Computed values

AlAuS₂ (space group #122)
functional: PBEsol
formation energy: -0.6 eV atom⁻¹

SnGaTi₂ (space group #119)
functional: rSCAN
remark: doubtful: it includes the strain energy of another functional's geometry
formation energy: -0.4 eV atom⁻¹